First-principles data

Compound; Symmetry; Case; Functional; Remark; Result
orthorhombic TiCuAl; Imma, No. 74; Ga incorporated on the Al sublattice, 1 in every 12 substituted; r²SCAN; -; "density of states within about 0.4 eV of the Fermi level 0.507 states/eV per atom; spin polarisation near the Fermi level -0.20 %; net spin moment of the cell 15.77 μB; largest spin moment on one atom 1.081 μB"
chalcopyrite CuBS2; -; Ge incorporated on the Cu sublattice, 1 in every 8 substituted; LDA; doubtful; "net spin moment of the cell 0.000 μB; largest spin moment on one atom 0.000 μB"
HfRh4Zn2Si; P4/mmm; Sb substituting for Si, 1 in 4; HSE06; -; substitution energy 1.29 eV
orthorhombic Cr2ZnN; Cmcm, No. 63; -; PBEsol+DMFT; -; "largest lasting moment of a d shell in the paramagnet 0.866 μB; largest instantaneous moment of a d shell 2.233 μB; mass enhancement of the quasiparticles 1.963"
tetragonal HfRhCoIn; I-4m2, No. 119; Cu incorporated on the Co sublattice, 1 in every 8 substituted; r²SCAN; -; "lattice constant a 4.506 Å; lattice constant c 6.366 Å; mean distance from the doped site to its 8 nearest neighbours 2.770 Å; change in volume per atom 0.328 %"
MgY2HfO6; P21/c; (010) surface, 11.3 Å film; HSE06; -; computed smallest direct gap 4.693 eV
Heusler GdCu2In; -; -; PBEsol+U; -; "density of states within about 0.2 eV of the Fermi level 0.351 states/eV per atom; mean Fermi velocity 6.704 10⁵ m/s; spin polarisation near the Fermi level -15.80 %; largest spin moment on one atom 6.906 μB"
orthorhombic Cd4SSe3; Pmn21, No. 31; As incorporated on the Se sublattice (site 1 of 2), 1 in every 12 substituted; r2SCAN+D3(BJ); -; "computed widest gap near the Fermi level 1.029 eV; computed gap between filled and empty levels 0.000 eV"
(010)-oriented orthorhombic Nb5Mo surface; Cmmm, No. 65; 6.8 Å thick film; GGA-PBEsol; -; work function 4.62 eV
Cu2Al; -; film, in (10-10) orientation,, ~11 Å slab cut parallel to {211} of the cubic parent structure, with Pt occupying the outermost Al sites; GGA-PBEsol; -; work function 5.03 eV
cubic PdAl2; Fm-3m, No. 225; -; LAK; -; density of states within about 0.4 eV of the Fermi level 0.372 states/eV per atom
SrPt3Si2; P63/mmc; Au substituting for Pt (7-fold site), 1 in 18; HSE06; doubtful; density of states within about 0.4 eV of the Fermi level 0.324 states/eV per atom
tetragonal CuHg2GaTe4; I-42m, No. 121; Pb incorporated on the Cu sublattice, 1 in every 4 substituted; r2SCAN+rVV10; doubtful; substitution energy 1.13 eV
(110)-oriented cubic Ta3Mo surface; Fm-3m, No. 225; 9.2 Å thick film; HSE06; doubtful: it includes the strain energy of another functional's geometry; surface energy 2.67 J/m²
RhBi2; P21/c; -; r2SCAN+D3(BJ)-ATM; -; density of states within about 0.4 eV of the Fermi level 0.299 states/eV per atom
monoclinic Sn2PtSe5S; Cm, No. 8; -; r2SCAN+D3(BJ); -; energy of mixing from Sn2PtS6 and Sn2PtSe6 in the C2/m structure 14.02 meV/atom